First-principles data

Crystal, Symmetry, System, Method, Remark, Result
orthorhombic Ge2Si7C, #44, -, r²SCAN+rVV10, -, E_form 0.2 eV atom⁻¹
tetragonal Ir3CuAl4, #123, "V_Ir[0] (site 2 of 2), supercell size: 32 atoms", r²SCAN, -, average outward displacement of the defect's nearest neighbors -0.096 angstrom; largest host-atom relaxation distance 0.110 angstrom
orthorhombic HfSi2C3, #44, -, HSE, -, V/N 12 A^3/atom
rhombohedral Rh3Sn4, #166, "Cu_Rh (next to 2 Rh and 6 Sn), 1 out of 12", r²SCAN, -, cell parameter a 4.123 angstrom; lattice constant c 28.65 angstrom; average distance from the dopant site to its 8 nearest neighbors 2.734 angstrom; relative variation of the volume per atom -0.012 %
tetragonal TiV5Pt2, #115, -, GGA-PBEsol, -, polycrystalline P-wave velocity 5.969 km s⁻¹; S-wave velocity of the polycrystalline material 3.217 km s⁻¹; Debye temperature derived from elastic moduli 446.4 K
trigonal Cr2Ti3NbN6, #156, -, OFR2, -, electronic density of states near the Fermi level (within about 0.4 eV) 0.378 states/eV per atom; spin polarisation in the vicinity of the Fermi level -2.68 %; highest spin moment of any atom 2.575 μB
tetragonal Rh4PtAl5, #123, "(110) slab, 4.2 Å thin film", BEEF-vdW, doubtful: it includes the strain energy of another functional's geometry, surface energy σ 1.8 J/m2
monoclinic SnGe3O8, #10, "Se_O (site 3 of 4), 1 out of 32", r²SCAN+D3(BJ)-ATM, -, energy of substitution 6.3 eV
tetragonal Ti4NbGa3, #139, "(100) slab, 6.5 Å thin film", HSE, -, workfunction 4.5 eV
orthorhombic BZO, #74, "Pb_Ba, 1 out of 8", PET-OMat-S (machine-learned potential), doubtful, energy of substitution 4.1 eV
BaAuSn, -, "(100) thin film, ≈10-Å-thick layer, indices in the ordered crystal's lattice basis", r²SCAN, -, electronic density of states near the Fermi level (within about 0.2 eV) 0.355 states/eV per atom
tetragonal PtAu3, #123, "(110) slab, 8.1 Å thin film", HSE, -, electronic density of states near the Fermi level (within about 0.2 eV) 0.246 states/eV per atom
GaBAs2, P3m1, "Si substituting for As (site 3 of 6), 1 in 24", HSE, -, computed energy separation between the highest filled and lowest empty states 0.000 eV
rhombohedral HgZn4STe4, #160, -, r²SCAN+rVV10, -, V/N 28 A^3/atom
epsilon-dititanium nitride, -, "vanadium at the Ti position, 25% V substitution", GGA-PBEsol, "doubtful: the average over energy may be far from the value at the Fermi level itself, and can even change the other way", electronic density of states near the Fermi level (within about 0.4 eV) 0.573 states/eV per atom
trigonal Ti2NbRu6Al3, #164, "(10-10) slab, 3.7 Å thin film", GGA-PBEsol, -, surface energy σ 2.9 J/m2
orthorhombic TaIr, #51, "Mn_Ir (site 1 of 2), 1 out of 12", optB86b-vdW, -, electronic density of states near the Fermi level (within about 0.4 eV) 0.831 states/eV per atom
BaGa2Ge2, Cmcm, "neutral Ga vacancy, 30-atom cell, from the pure elements", GGA-PBEsol, -, defect formation energy 1.6 eV
CdGa5Al5O16, Cm, "neutral Ga vacancy (site 1 of 4), 27-atom cell, from the pure elements", MACE-MPA-0 (machine-learned potential), -, defect formation energy 8.7 eV
tetragonal Sc5Ag4Al, #123, "(110) slab, 4.8 Å thin film", GGA-PBEsol, -, workfunction 3.7 eV
TiAu2, I4/mmm, "(101) surface, 9.5 Å film", r²SCAN, -, surface energy σ 1.9 J/m2
α-tungsten diphosphide, -, "Ag_W, 6.25% Ag substitution", GGA-PBEsol, -, electronic density of states near the Fermi level (within about 0.4 eV) 0.327 states/eV per atom
VNICl3, -, "S substituting for Cl (site 3 of 3) in a sheet, 16.7% S", r²SCAN, -, cell parameter a 5.981 angstrom; b 7.871 angstrom; thickness between the outermost atoms 5.856 angstrom; average distance from the impurity site to its closest neighbour 2.277 angstrom; areal strain based on area per atom 3.791 %
tetragonal sodium tetraiodoaluminate, #82, "(100) slab, 17.8 Å thin film", HSE, -, surface energy σ 0.0 J/m2
full-Heusler TiNi2Sn, -, "(110) slab, 4.3 Å thin film", HSE12s+SOC, -, electronic density of states near the Fermi level (within about 0.2 eV) 0.667 states/eV per atom
rhombohedral CaZnAsH, #166, -, PET-OMat-S (machine-learned potential), without LO-TO splitting, highest-frequency Γ mode without LO–TO splitting 1252 cm⁻¹
rhombohedral RbEuS2, #166, "(11-20) slab, 8.3 Å thin film", HSE, -, magnetic moment per atom 1.5 μB/atom
monoclinic Hf6Ta4Ga5Ge, #5, middle dopant–dopant configuration, N12, -, electronic density of states near the Fermi level (within about 0.4 eV) 0.479 states/eV per atom
Ni3Si4, R-3m, "(10-11) surface, 9.3 Å film", r²SCAN, -, electronic density of states near the Fermi level (within about 0.2 eV) 0.410 states/eV per atom
tetragonal Cu5Al2Si, #139, -, r²SCAN, -, electronic density of states near the Fermi level (within about 0.2 eV) 0.270 states/eV per atom
tetragonal NbAu4Ag, #123, "V_Ag[0], supercell size: 24 atoms", r²SCAN, -, electronic density of states near the Fermi level (within about 0.4 eV) 0.473 states/eV per atom
AgSbO3, C2/m, -, r²SCAN, -, cell parameter a 5.392 angstrom; b 9.200 angstrom; lattice constant c 6.249 angstrom